1. rutile tin dioxide, N replacing O (NO), under +3% of biaxial strain in the (001) plane, 12.5% N: DFT (r2SCAN) net μ_spin per cell 1 μ_B, highest spin magnetic moment among all atomic sites 0.632 μ_B
2. SiO2 [I41/amd], N substituting for O, 5% N: DFT (PBE) net μ_spin per cell 1 μ_B
3. AsIn4P2Sb [R3m], neutral P vacancy (VP) (site 2 of 2), 32-atom cell: DFT (r2SCAN) (remark: doubtful) net μ_spin per cell 0.481 μ_B, highest spin magnetic moment among all atomic sites 0.059 μ_B
4. O4TaTi [Cmmm], neutral Ti on the Ta site (TiTa), 24-atom cell: DFT (PBEsol) net μ_spin per cell 2.047 μ_B, highest spin magnetic moment among all atomic sites 0.347 μ_B
5. calcium orthogermanate [P2_1/c], Cl replacing O (ClO) (site 2 of 4), 1 in 16: PW91 net μ_spin per cell 1 μ_B, highest spin magnetic moment among all atomic sites 0.275 μ_B
6. Mg3SSeTe [Imm2], As substituting for S, 1 in 5: DFT-LDA net μ_spin per cell 0.999 μ_B, highest spin magnetic moment among all atomic sites 0.240 μ_B
7. lithium phosphate [P-43n], Pb replacing Li (PbLi), 1 in 12: DFT (PBE) net μ_spin per cell 1 μ_B, highest spin magnetic moment among all atomic sites 0.255 μ_B
8. B2Te5 [I4/m], Sb replacing Te (SbTe) (4-fold site), 1 in 20: DFT (r2SCAN) net μ_spin per cell 1 μ_B, highest spin magnetic moment among all atomic sites 0.430 μ_B
9. sodium orthovanadate [I-42m], neutral vanadium vacancy (Vac(V)), 32-atom cell: DFT (r2SCAN) net μ_spin per cell 1 μ_B, highest spin magnetic moment among all atomic sites 0.191 μ_B
10. LaYTa2O8 [C2], neutral Y-on-Ta antisite (site 2 of 2), 24-atom cell: DFT (PBE) net μ_spin per cell 2 μ_B, highest spin magnetic moment among all atomic sites 0.537 μ_B
11. AlMnO3 [P-1], neutral O vacancy (VO) (site 3 of 3), 30-atom cell: DFT (r2SCAN) net μ_spin per cell 0.000 μ_B, highest spin magnetic moment among all atomic sites 3.654 μ_B
12. ordered In0.5Al0.5N [P3m1], neutral Al vacancy (VAl) (site 1 of 3), 36-atom cell: DFT (PBE) (remark: doubtful: the moment doesn't fit the electron count, so bands are partly filled on this k-mesh) net μ_spin per cell 2.494 μ_B, highest spin magnetic moment among all atomic sites 0.389 μ_B
13. Al4As3In3P4 [Cm], Te replacing As (TeAs) (site 3 of 3), 1 in 9: DFT-LDA (remark: doubtful) net μ_spin per cell 0.000 μ_B, highest spin magnetic moment among all atomic sites 0.000 μ_B
14. CdTe [P3m1], neutral Cd vacancy, 36-atom cell: DFT (PBEsol) (remark: doubtful) net μ_spin per cell 0.392 μ_B, highest spin magnetic moment among all atomic sites 0.031 μ_B
15. AlGaO3 [R32], neutral Al vacancy (VAl), 40-atom cell: DFT (PBEsol) net μ_spin per cell 3 μ_B, highest spin magnetic moment among all atomic sites 0.323 μ_B
16. Mo3S5Se [Cm], Cl replacing S (ClS) (site 3 of 5), 20% Cl: DFT-LDA (remark: doubtful) net μ_spin per cell 0.000 μ_B, highest spin magnetic moment among all atomic sites 0.000 μ_B
17. zinc oxide, neutral Zn vacancy (VZn), 36-atom cell: DFT (PBE) (remark: doubtful: the moment doesn't fit the electron count, so bands are partly filled on this k-mesh) net μ_spin per cell 1.662 μ_B, highest spin magnetic moment among all atomic sites 0.201 μ_B
18. MgN4Si2Zn [P2_1], neutral N vacancy (VN) (site 4 of 4), 32-atom cell: DFT (PBE) net μ_spin per cell 1 μ_B, highest spin magnetic moment among all atomic sites 0.354 μ_B
19. AlGa2InO6 [R3], neutral In vacancy (VIn), 40-atom cell: PBE+D3(BJ) net μ_spin per cell 2.999 μ_B, highest spin magnetic moment among all atomic sites 0.410 μ_B
20. SiGe5N8 [Pm], neutral N vacancy (site 7 of 8), 28-atom cell: DFT (PBEsol) (remark: doubtful) net μ_spin per cell 0.168 μ_B, highest spin magnetic moment among all atomic sites 0.036 μ_B
21. Mg2O3Zn [P-6m2], Cu replacing Mg (CuMg) (site 2 of 3), 25% Cu: PBE+U net μ_spin per cell 1 μ_B, highest spin magnetic moment among all atomic sites 0.753 μ_B
22. hexagonal lithium phosphide [P6_3/mmc], Cd replacing Li (CdLi) (9-fold site), under +2% of biaxial strain in the (0001) plane, 1 in 54: DFT (PBEsol) (remark: doubtful) net μ_spin per cell 0.250 μ_B, highest spin magnetic moment among all atomic sites 0.014 μ_B
23. ordered SnS0.5Se1.5 [P3m1], P replacing S (PS), 1 in 4: hybrid DFT (HSE06) net μ_spin per cell 1 μ_B, highest spin magnetic moment among all atomic sites 0.215 μ_B
24. potassium tantalate [Pm-3m], Pb replacing K (PbK), 12.5% Pb: DFT (PBE) (remark: doubtful) net μ_spin per cell 0.000 μ_B, highest spin magnetic moment among all atomic sites 0.000 μ_B
25. calcium carbide [I4/mmm], neutral C vacancy (VC), 48-atom cell: DFT (PBEsol) (remark: doubtful: the moment doesn't fit the electron count, so bands are partly filled on this k-mesh) net μ_spin per cell 2.148 μ_B, highest spin magnetic moment among all atomic sites 1.446 μ_B
26. tetragonal zirconia, Ta replacing Zr (TaZr), 25% Ta: DFT (r2SCAN) net μ_spin per cell 1 μ_B, highest spin magnetic moment among all atomic sites 0.701 μ_B
27. CuPt-ordered InGaSb2 [R3m], neutral Ga-on-Sb antisite (next to 1 Ga and 3 In), 28-atom cell: DFT (PBEsol) (remark: doubtful) net μ_spin per cell 0.115 μ_B, highest spin magnetic moment among all atomic sites 0.026 μ_B
28. thallium hexafluorosilicate [Fm-3m], neutral Tl vacancy (VTl), 36-atom cell: LDA+U net μ_spin per cell 0.967 μ_B, highest spin magnetic moment among all atomic sites 0.424 μ_B
29. lithium selenide [Immm], neutral interstitial F atom (F(i)), under +0.5% of biaxial strain in the (110) plane, 24-atom cell: DFT-LDA net μ_spin per cell 0.900 μ_B, highest spin magnetic moment among all atomic sites 0.241 μ_B
30. HfZrTi2O8 [Cmm2], P substituting for O (site 2 of 4), 12.5% P: WC net μ_spin per cell 1 μ_B, highest spin magnetic moment among all atomic sites 0.345 μ_B
31. ordered Ga0.5Al1.5O3 [R3], Sn replacing Al (SnAl) (site 2 of 3), 16.7% Sn: DFT (PBEsol) (remark: doubtful) net μ_spin per cell 0.439 μ_B, highest spin magnetic moment among all atomic sites 0.160 μ_B
32. KS2Y [R-3m], P replacing S (PS), 1 in 26: DFT (PBE) net μ_spin per cell 1 μ_B, highest spin magnetic moment among all atomic sites 0.399 μ_B